DFT results

At the r2SCAN+rVV10 level, MgO (100) surface, no adsorbates (in-plane supercell area: 1.41 nm2) shows a valence band edge of the slab, referenced to the vacuum level of -5.45 eV and an absolute conduction band edge energy of the slab (vacuum scale) of -1.36 eV. At the r2SCAN+rVV10 level, a neutral N atom on Si's site in 4H-SiC(000-1) covered by adsorbed hydrogen (computational cell spanning 0.98 nm^2) (remark: includes a rearrangement of the surface; its k-points omit Γ, so the gap may be too wide; the dopant has lost some of that site's bonds) shows a highest occupied level of the slab (with N in the second atomic layer, relative to vacuum) of -3.17 eV, a lowest unoccupied level of the slab (with N in the second atomic layer, relative to vacuum) of -1.83 eV, a highest occupied level of the slab (with N in the fourth atomic layer, relative to vacuum) of -3.17 eV and a lowest unoccupied level of the slab (with N in the fourth atomic layer, relative to vacuum) of -2.06 eV. According to HSE06//r2SCAN+rVV10, Cl-substituted monolayer MoS<sub>2</sub> with 2.9 S atoms per nm² replaced (in-plane supercell area: 1.40 nm2) has a valence band edge of the slab, referenced to the vacuum level of -5.02 eV and an absolute conduction band edge energy of the slab (vacuum scale) of -4.14 eV. At the r2SCAN+rVV10 level, the etch step (*N)2(*NH)SnF + HF(g) → (*N)2SnF2···*NH2 (HF adding across the Sn-N back bond (to *NH); Sn in place of the reacting Si atom) on (0001) face of beta-Si<sub>3</sub>N<sub>4</sub> carrying 6.0 NH<sub>2</sub> and 6.0 NH groups per square nanometer (lateral cell size: 1.50 nm²) shows a HOMO level of the slab before the etch step (E<sub>vac</sub> = 0) of -4.54 eV, a lowest unoccupied level of the slab relative to the vacuum level before reaction of -0.92 eV and a change in outward dipole moment per cell from the initial surface to the adsorbed products of -0.13 e Å. At the r2SCAN+rVV10 level, the (-111) surface of monoclinic HfO<sub>2</sub>, bare at first, then loaded with 3.1 HCl per nm² (in-plane supercell area: 1.31 nm2) (remark: a rebuilt layer, which a real surface needn't reach) shows a valence band edge of the slab, referenced to the vacuum level of -7.47 eV and an absolute conduction band edge energy of the slab (vacuum scale) of -3.12 eV. According to r2SCAN+rVV10, a full inhibitor layer of aniline (bound by aniline + Cl* → C6H6N* + HCl) on (101) face of α-cristobalite (SiO<sub>2</sub>) bearing 4.9 chlorine atoms per square nanometer (4.9 molecules per nm² in a 1.63 nm² surface cell) (remark: this layer may not form) has an energy of the highest occupied electronic state of the slab with respect to the vacuum level of -4.98 eV and a lowest unoccupied state of the slab, referenced to vacuum of -1.10 eV. At the r2SCAN+rVV10 level, the etch step (*Si)2(*SiH)Ge(OH) + H2O(g) + H2O(g) → (*Si)(*SiH)Ge(OH)2 + *SiH + H2O(g) (H2O breaking the Ge-Si back bond, with a second H2O as the proton's relay) on H-covered Si<sub>0.5</sub>Ge<sub>0.5</sub>(100) surface (2×1, 1 H on each dimer atom) (at the Ge atom initially bonded to one O (1.81 Å) and three Si (2.40, 2.41, 2.46 Å), 2.41 Å bond cleaved, 1.22 nm² surface cell) (remark: its k-points omit Γ, so the gap may be too wide; one random arrangement of the alloy) shows a HOMO level of the slab before the etch step (E<sub>vac</sub> = 0) of -5.11 eV, a lowest unoccupied level of the slab relative to the vacuum level before reaction of -3.45 eV and a highest occupied eigenvalue of the reacted slab, referenced to the vacuum level, with no gas-phase products present of -5.10 eV. According to r2SCAN+rVV10, initially unpassivated silicon (111), 2×2 adatom model with rest atoms, after adsorbing 5.2 hydrogen atoms per nm² (in-plane supercell area: 1.53 nm2) (remark: a rebuilt layer, which a real surface needn't reach; this method missed its lab check on level shifts) has a valence band edge of the slab, referenced to the vacuum level of -5.01 eV and an absolute conduction band edge energy of the slab (vacuum scale) of -3.90 eV. According to HSE06//r2SCAN+rVV10, the initially bare monoclinic ZrO<sub>2</sub> (-111) surface after exchanging 1.5 O nm⁻² for 2 F apiece (in-plane supercell area: 1.33 nm2) has a valence band edge of the slab, referenced to the vacuum level of -7.68 eV and an absolute conduction band edge energy of the slab (vacuum scale) of -2.49 eV. At the r2SCAN+rVV10 level, the reaction CH3* + H* → CH2* + H2(g) (elimination from an adsorbed fragment; the group's H leaves with the other site's H, and its C atom bonds to that site) at two neighbouring top atoms (Si-CH3 and Si-H) on otherwise hydrogen-terminated 4H-SiC(0001) surface (computational cell spanning 0.98 nm^2) (remark: its k-points omit Γ, so the gap may be too wide) shows an E<sub>HOMO</sub> (slab, vs. vacuum, before reaction) of -5.99 eV, a slab LUMO energy relative to vacuum before the reaction step of -2.84 eV and an E<sub>HOMO</sub> (slab, vs. vacuum, after reaction, any gas product removed) of -5.93 eV. At the r2SCAN+rVV10 level, the etch step CH2F2(g) → CH2F (on 1 O) + F (on 1 Al) (CH2F2 breaking its C-F bond) on bare α-Al2O3(0001) (1.37 nm² cell) shows a HOMO level of the slab before the etch step (E<sub>vac</sub> = 0) of -6.70 eV, a lowest unoccupied level of the slab relative to the vacuum level before reaction of -1.34 eV and a transition-state shift in the cell's outward dipole moment, referenced to the surface before the step of -0.13 e Å. At the r2SCAN+rVV10 level, initially bare anatase TiO2(101), after replacing 3.4 O per nm² by 2 Cl each (1.16 nm² cell) shows a valence band edge of the slab, referenced to the vacuum level of -8.40 eV and an absolute conduction band edge energy of the slab (vacuum scale) of -6.18 eV. At the r2SCAN+rVV10 level, the etch step HCl(g) → Cl (on 3 In) + H (on 1 O) (HCl splitting its H-Cl bond, starting over In and O) on fluorinated bixbyite In<sub>2</sub>O<sub>3</sub>(111) surface with 3.4 bridging F/nm² (lateral cell size: 1.78 nm²) shows a HOMO level of the slab before the etch step (E<sub>vac</sub> = 0) of -7.26 eV, a lowest unoccupied level of the slab relative to the vacuum level before reaction of -5.52 eV and a change in outward dipole moment per cell from the initial surface to the adsorbed products of 0.03 e Å. According to r2SCAN+rVV10, the reaction H2O(g) → OH* + H* (dissociative adsorption; OH goes to the In atom and H to the P atom) at two top atoms that surface each other across a trough (bare In and bare P) on adsorbate-free InP(110) (computational cell spanning 1.47 nm^2) (remark: its k-points omit Γ, so the gap may be too wide) has an E<sub>HOMO</sub> (slab, vs. vacuum, before reaction) of -5.61 eV and a slab LUMO energy relative to vacuum before the reaction step of -3.66 eV. According to r2SCAN+rVV10, GaAs(110) + 3.0 Cl/nm² (adsorbed on the bare surface) (in-plane supercell area: 1.35 nm2) (remark: a rebuilt layer, which a real surface needn't reach; this method missed its lab check on level shifts) has a valence band edge of the slab, referenced to the vacuum level of -5.84 eV and an absolute conduction band edge energy of the slab (vacuum scale) of -4.63 eV. According to r2SCAN+rVV10, the etch step (*Ge)3GeH + HF(g) + H2O(g) → (*Ge)2GeHF + *GeH + H2O(g) (HF breaking the Ge-Ge back bond, with H2O as the proton's relay) on Ge(111), with one H on each top Ge atom (1.25 nm² cell) (remark: its k-points omit Γ, so the gap may be too wide) has a HOMO level of the slab before the etch step (E<sub>vac</sub> = 0) of -4.69 eV, a lowest unoccupied level of the slab relative to the vacuum level before reaction of -3.21 eV and a highest occupied eigenvalue of the reacted slab, referenced to the vacuum level, with no gas-phase products present of -4.94 eV. According to HSE06-D3(BJ)//r2SCAN+rVV10, Cu<sub>2</sub>O (111) surface, no adsorbates (in-plane supercell area: 1.24 nm2) has a valence band edge of the slab, referenced to the vacuum level of -5.62 eV and an absolute conduction band edge energy of the slab (vacuum scale) of -3.61 eV. At the r2SCAN+rVV10 level, a neutral In atom on Al's site in clean AlN(11-20) (1.07 nm² cell) (remark: its k-points omit Γ, so the gap may be too wide) shows a highest occupied level of the slab (with In in the third atomic layer, relative to vacuum) of -6.08 eV, a lowest unoccupied level of the slab (with In in the third atomic layer, relative to vacuum) of -2.09 eV, a highest occupied level of the slab (with In in the fourth atomic layer, relative to vacuum) of -6.10 eV and a lowest unoccupied level of the slab (with In in the fourth atomic layer, relative to vacuum) of -2.10 eV. At the r2SCAN+rVV10 level, a full inhibitor layer of trimethoxy(propyl)silane (bound by Si(nPr)(OMe)3 → SiC5H13O2* + CH3O*) on a-MoO<sub>3</sub> surface (4.1 OH nm⁻²) representing the native oxide of molybdenum (1.4 molecules per nm² in a 1.46 nm² surface cell) (remark: not fully relaxed; one patch of a glass that a learned potential made; the reference surface relaxed to a lower form) shows an energy of the highest occupied electronic state of the slab with respect to the vacuum level of -6.66 eV and a lowest unoccupied state of the slab, referenced to vacuum of -4.34 eV. At the r2SCAN+rVV10 level, the etch step (*NH)(*O)SiF2 + HF(g) + H2O(g) → (*O)SiF3···*NH2 + H2O(g) (HF adding across the Si-N back bond, with H2O as the proton's relay; once the site has reacted with 1 HF) on amorphous Si<sub>2</sub>N<sub>2</sub>O with surface concentrations [NH<sub>2</sub>] = 1.7 nm⁻², [OH] = 3.4 nm⁻² and [NH] = 3.4 nm⁻² (Si site with initial bond lengths Si–F 1.58 and 1.60 Å, Si–O 1.62 Å, Si–N 1.68 Å, 1.18 nm² cell) (remark: its edge-sharing tetrahedra may be unusually reactive; one patch of a glass that a learned potential made; one site of one small amorphous model; other bonds change too; the surface is metastable, as it has a lower form) shows a highest occupied eigenvalue of the reacted slab, referenced to the vacuum level, with no gas-phase products present of -6.08 eV, a position of the slab's lowest empty electronic level after the step and loss of any gaseous product (vacuum level set to zero) of -1.62 eV and a shift in the out-of-plane dipole per cell relative to the pre-step surface (positive toward vacuum, after reaction and loss of any volatile product) of -0.38 e Å. At the r2SCAN+rVV10 level, the etch step HCl(g) → Cl (on 1 Ge) + H (on 1 O) (HCl splitting its H-Cl bond, starting over Ge and O) on clean rutile GeO<sub>2</sub>(110) surface (lateral cell size: 1.07 nm²) (remark: sensitive to the slab's thickness) shows a HOMO level of the slab before the etch step (E<sub>vac</sub> = 0) of -8.28 eV, a lowest unoccupied level of the slab relative to the vacuum level before reaction of -6.02 eV and a change in outward dipole moment per cell from the initial surface to the adsorbed products of 0.08 e Å.